Computed values

According to LDA, monoclinic Ta2CaNaN4 (space group P2/m) (remark: doubtful: it includes the strain energy of another functional's geometry) has a CaTaN2–NaTaN2 mixing energy (R-3m endmembers as reference) of -8.007 meV atom⁻¹.
At the HSE06 level, BeP2 (space group C2/c) shows a lattice parameter a of 10.01 Å, a b of 10.01 Å and a lattice constant c of 7.906 Å.
At the PBEsol level, a (11-20) slab of trigonal Cd2KCsP2 (space group P-3m1) (8.8 Å film) shows an IP of 3.6 eV.
According to PBEsol, ScInMnSe3 (space group Cmcm) (remark: not the ground state; without LO-TO splitting) has a maximum zone-center phonon frequency (no LO-TO splitting) of 279 1/cm.
According to r2SCAN, a neutral zinc-site vacancy in triclinic Zn2CuP2O8 (space group P-1) (26-atom cell) has an average outward breathing displacement of the defect's nearest neighbours of 0.203 Å and a maximum change in position of a host atom of 0.721 Å.
At the LDA level, the (10-11) surface of GaSiO3 (space group P-31m) (10.1 Å film) (remark: doubtful: it includes the strain energy of another functional's geometry) shows a γ_surf of 1.4 J m⁻².
According to r2SCAN, a (110) slab of tetragonal SnCo4Sc5 (space group P4/mmm) (8.7 Å film) (remark: doubtful) has a γ_surf of 1.6 J m⁻².
At the LDA level, the (111) surface of Ni3Sb (space group Pm-3m) (6.4 Å film) (remark: doubtful: it includes the strain energy of another functional's geometry) shows a γ_surf of 1.5 J m⁻².
According to vdW-DF-cx, a (100) slab of monoclinic AuNaSe2 (space group P2_1/c) (13.6 Å film) (remark: doubtful: it includes the strain energy of another functional's geometry) has a γ_surf of 0.4 J m⁻².
According to HSE06, the (010) surface of Cs2BaI4 (space group C2/m) (7.6 Å film) has a γ_surf of 0.2 J m⁻².
According to r2SCAN+rVV10, a neutral Te vacancy (site 3 of 3) in WMo2Te6 (space group P-6m2) (36-atom cell) has an average outward breathing displacement of the defect's nearest neighbours of -0.192 Å and a maximum change in position of a host atom of 0.230 Å.
At the PET-OMAD-S+D3(BJ) (machine-learned potential) level, a (11-20) slab of rhombohedral Al4InAs4Sb (space group R3m) (4.1 Å film) shows a γ_surf of 0.8 J m⁻².
According to PBEsol+DMFT, a rhenium atom occupying a cobalt lattice site in cubic Pt3Co (space group Pm-3m) (1 in 8) has a largest long-lived d-shell local moment in the paramagnetic state of 1.807 Bohr magnetons and a maximum instantaneous local moment of a d shell of 1.990 Bohr magnetons.
According to r2SCAN, a molybdenum atom occupying a germanium lattice site in half-Heusler PtTiGe (1 in 8) has a substitutional energy of 4.3 eV.
At the revTPSS level, a neutral K-on-Na antisite in KNaS (space group P4/nmm) (24-atom cell, from the pure elements) (remark: doubtful: it includes the strain energy of another functional's geometry) shows an energy of formation of 0.6 eV.
According to r2SCAN, a carbon atom occupying a nitrogen lattice site (next to 3 Mo and 3 W) in hexagonal CrMo2WN4 (space group P-6m2) (1 in 16) has an electronic density of states near the Fermi level (within about 0.4 eV) of 0.509 states/eV per atom.